Computed values

Formula	Symmetry	Case	Functional	Result
In16Ga15Si2P31	Pm	-	r2SCANh	volume 22.8 Å³/atom
TiMnAl	P3m1, No. 156	-	r²SCAN	bulk modulus 97 GPa
orthorhombic MnCoSi	Pnma, No. 62	-	r²SCAN	bulk modulus 168 GPa
Y2ThGeON4	I4/mcm, No. 140	-	r²SCAN	net moment 0.00 μB/atom
Be4ZrN4	I4/m, No. 87	-	r²SCAN	volume 7.9 Å³/atom
ScTi5N4	Fddd, No. 70	(011) surface plane	PBEsol	surface energy 2.48 J/m2
NiCo3Te8	P2/m, No. 10	(001) surface plane, slab: large	r²SCAN	adsorption energy of F by r2SCAN 0.28 eV
Ag5CuV2O8	P1, No. 1	-	HSE06	theoretical band gap 1.90 eV